Formula	Case	Method	Remark	Result
near-interface Ga dangling bond with three N back-bonds at Al<sub>2</sub>O<sub>3</sub>/Al<sub>0.25</sub>Ga<sub>0.75</sub>N(0001)	0.9 Å into the Al0.25Ga0.75N from interface 1, the Ga face, (0001), of Al0.25Ga0.75N against Al2O3, total charge 0, reaction: Ga• + H2O → Ga-OH + H	r²SCAN + harmonic transition-state theory	one path at one site in one model; the released atom ends up bonded, not free; only H's modes are counted; no tunnelling; not checked against measurements	ratio of reverse rate constants for H and D, k<sub>r</sub>(H)/k<sub>r</sub>(D), at 125 °C 1.2; ratio of reverse rate constants for H and D, k<sub>r</sub>(H)/k<sub>r</sub>(D), at 400 °C 1.3
TS2 for Ge–Si cleavage in Ge(SiH<sub>3</sub>)(OH)<sub>2</sub>-SiH<sub>3</sub> (SiGe cluster model) by F⁻ in water	6 further explicit waters, etchant at 1 mol/L, direct path with no adduct; at this point: H transfer	B3LYP-D4/C-PCM	-	Ge-Si bond distance (bond to the leaving group) 4.042 angstrom; magnitude of the imaginary frequency ν‡ 1027 cm^-1
hydrogenated amorphous silicon carbide (a-SiC:H, 42 at.% H, Si<sub>40</sub>C<sub>44</sub>H<sub>60</sub> cell)	reaction Si-Si + H2 → Si-H + H-Si of one molecule with one Si-Si bond, at one 2.41 Å bond picked as typical, with the attacked Si bonded to 3 C and 1 Si, and the leaving Si to 3 C and 1 Si at angles of 100°, 104° and 118° to the bond	transition-state theory on r²SCAN+rVV10	not checked against measurements; the glass is a bond-switching model; other bonds change too; may be several orders of magnitude too high; the highest of 4 saddles; the molecule is no longer intact at the start; the search may have missed a lower form; no tunnelling or back reaction	log10 of the first-order rate constant in s⁻¹ at 25 °C for a molecule adjacent to the bond -21.7
gas-phase DEA reaction ReO(NH<sub>2</sub>) + e⁻ → Re(NH<sub>2</sub>) + O⁻	-	ωB97M-V//ωB97X-D3(BJ)	not checked against measurements	thermochemical threshold at 0 K 5.14 eV
bare Co(0001) surface	reaction HfCl4 → HfCl3* + Cl* at a full inhibitor layer of bis(dimethylamino)dimethylsilane (bound by SiMe2(NMe2)2 → SiC6H17N2* + ½ H2; 0.7 per nm²), 1.47 nm² cell	r²SCAN+rVV10	-	reacting Hf···Cl separation at the transition state 3.74 angstrom; reacting Cl···Co separation at the transition state 3.02 angstrom
hydroxylated α-cristobalite SiO<sub>2</sub>(101) with 4.9 single silanols per nm²	etch step (*O)2(*S)SiF + CH3F(g) → (*O)(*S)SiF2 + *OCH3 (CH3F breaking the Si-O back bond; S in place of one of the site's O neighbours), 1.63 nm² cell	rev-vdW-DF2//r²SCAN+rVV10	not checked against measurements	E(product) − E(separated reactants) 0.46 eV
silicon impurity at the (11-24)[1-100] symmetric tilt boundary in hexagonal close-packed ruthenium	one solute atom per 0.65 nm²	r2SCAN	only its sign was checked against measurements; the host has moments that may be an artifact	change in Griffith work of interfacial separation per solute atom (Rice-Wang, negative if embrittling), solute at the energetically preferred site on either fracture surface -0.78 eV; segregation-induced change in ideal work of fracture per unit area, solute at its most stable site on either fracture surface -0.19 J m⁻²
F dopant at the O site of amorphous Ga-Zn-O with cation ratio Ga:Zn = 5:1	charge -1, as a fluoride ion, with two electrons trapped near it, with F bonded to Ga at 1.88 Å, Ga at 2.24 Å	r2SCAN	a learned potential made the glass	highest harmonic vibrational frequency of the defect atoms (host fixed) 426 cm^-1; Bader effective charge of that F -0.81 e